Simulation summary

[DFT-HSE06] Pt_Ti at the TiN(001)/InP(001) interface, 1.43×10¹⁴ cm⁻² (remark: the contact is strongly strained; an idealized interface; the same calculation in r2SCAN failed its lab check on Si and Ge): energy difference between the Ti-substitutional interface site and the main interface site (former minus latter) = 0.00 eV, energy at the Ti site in bulk TiN relative to the main interface site = 4.49 eV